DFT results

tetragonal Zn4BeS5 (space group I-4m2) was studied in r2SCAN, where its modulus of elasticity in shear equals 40.1 GPa, its Young's modulus equals 103 GPa, its Poisson's ratio (μ) equals 0.29, its calculated density equals 3.87 g/cm³, its hydrostatic bulk modulus equals 82.0 GPa and its universal anisotropy index (5G_V/G_R + K_V/K_R − 6) equals 0.68. rhombohedral LuHI (space group R-3m) was studied in r2SCAN+rVV10, where its formation energy from the elements equals -1.08 eV/atom. Within r2SCAN+rVV10, tetragonal KPb2Br5 (space group I4/mcm) is found to have an electric field gradient (EFG) V_zz at potassium nuclei of 0.185 ×10²¹ V/m², a K-site field-gradient asymmetry parameter of 0.00, a magnitude of C_Q(K) of 0.270 MHz, a highest NQR transition frequency for K of 0.135 MHz, an electric field gradient (EFG) V_zz at lead nuclei of 15.1 ×10²¹ V/m² and a Pb-site field-gradient asymmetry parameter of 0.67. orthorhombic Mg2Zn2In3 (space group Cmmm) was studied in r2SCAN, where its formation energy from the elements equals -0.06 eV/atom. trigonal CaPtNpO6 (space group P-31c) was studied in r2SCAN, where its atomic volume equals 13.8 Å³/atom. tetragonal La2YInO (space group P4/mmm) was studied in r2SCAN+rVV10, where its per-atom electron population of the occupied La(5d) states equals 2.1, its normalized first moment of the occupied La 5d projected density of states about E_F equals -1.94 eV, its per-atom electron population of the occupied La(4f) states equals 0.1, its normalized first moment of the occupied La 4f projected density of states about E_F equals -2.31 eV, its per-atom electron population of the occupied Y(4d) states equals 1.8 and its normalized first moment of the occupied Y 4d projected density of states about E_F equals -1.92 eV. Within HSE06, tetragonal VSiO(PO4)2 (space group P4/ncc) is found to have a calculated minimum direct energy gap of 4.32 eV. Within r2SCAN+rVV10, Y8Bi3Te4Se (space group R-3m) is found to have an absorption cross section per unit volume of a small sphere in water from 400 to 700 nm of 14 μm²/μm³ and an absorption cross section per unit volume of a small sphere in water from 700 to 1350 nm of 16 μm²/μm³. Within r2SCAN, monoclinic Sc6SbS5 (space group C2/m) is found to have an elastic tensor component C11 of 166 GPa, an elastic tensor component C12 of 52.9 GPa, an elastic tensor component C13 of 70.3 GPa, an elastic tensor component C22 of 165 GPa, an elastic tensor component C23 of 70.1 GPa and an elastic tensor component C33 of 150 GPa. trigonal RhIrAsO6 (space group P-31c) was studied in r2SCAN, where its closest As–O contact distance equals 1.85 angstrom, its closest Ir–O contact distance equals 1.98 angstrom and its closest Rh–O contact distance equals 2.06 angstrom. monoclinic ordered In0.5Al0.5 (space group P21/m) was studied in r2SCAN, where its average In Bader charge equals -0.09 e and its average Al Bader charge equals 0.09 e. Within r2SCAN, orthorhombic AcBO3 (space group Pnma) is found to have a m_e* (DOS) of 0.48 m₀, a N_C (300 K) of 8.2e+18 cm⁻³, an energy separation to the next conduction band of 0.23 eV, a m_h* of 2.6 m₀, a hole DOS mass m_dh of 5.5 m₀ and an effective valence band density of states (300 K) of 3.2e+20 cm⁻³. Au6Zn (space group P4/mmm) was studied in r2SCAN, where its calculated band gap equals 0.00 eV. tetragonal SrCo2C2 (space group I4/mmm) was studied in HSE06, where its calculated band gap equals 0.00 eV. MgNiMoO(PO4)2 (space group Pnma) was studied in HSE06, where its calculated minimum direct energy gap equals 2.07 eV. orthorhombic KBrO4 (space group Pnma) was studied in r2SCAN, where its formation energy from the elements equals -0.42 eV/atom. When it is measured, the formation enthalpy is -287.4 kJ/mol (298 K).